First-principles data

Q: What does PBE0-D3(BJ)//ωB97X-D3(BJ) give for the pre-reaction complex of the gas-phase protolysis SiBr4 + N2H4 → SiBr3NHNH2 + HBr (multiplicity = 1) (remark: not checked against measurements)?
A: The relative enthalpy ΔH at 298 K (isolated reactants taken as zero) is -34.3 kJ/mol.

Q: What does PW6B95-D3(BJ)//ωB97X-D3(BJ) give for the reactant complex of the gas-phase ligand exchange MoO2Br2 + Al(N(CH3)2)3 → MoO2(N(CH3)2)Br + Al(N(CH3)2)2Br (multiplicity = 1) (remark: not checked against measurements)?
A: The relative enthalpy ΔH at 298 K (isolated reactants taken as zero) is -130.7 kJ/mol.